Computed values

Crystal; Space group; Case; Functional; Elastic Debye temperature [K]
orthorhombic GaIn₃As₃Sb; Amm2; using the In₃GaP₃Sb cell parameters; HSE; 255.1